Calculated properties

Q: What does rev-vdW-DF2 on r2SCAN+rVV10 geometries give for the reaction Ge-S + HCl → Ge-Cl + H-S of one molecule with one Ge-S bond in non-crystalline GeS2 (at one 2.22 Å bond picked as typical, with the attacked Ge bonded to 4 S, and the leaving S to 2 Ge at an angle of 106° to the bond) (remark: not checked against measurements; a learned potential made the glass)?
A: The energy of the pre-reaction complex relative to the gas-phase molecule and the bare glass is -0.34 eV.

Q: What does r2SCAN+rVV10 give for the reaction Si-O + H2S → Si-SH + H-O of one molecule with one Si-O bond in Si32C16O48H32 supercell representing OSG (SiCOH) with one CH2 bridge per three oxygen bridges (at one 1.62 Å bond picked for a low product, with the attacked Si bonded to 4 O, and the leaving O to 2 Si at an angle of 131° to the bond) (remark: not checked against measurements; the glass is a bond-switching model)?
A: The energy of the pre-reaction complex relative to the gas-phase molecule and the bare glass is -0.44 eV.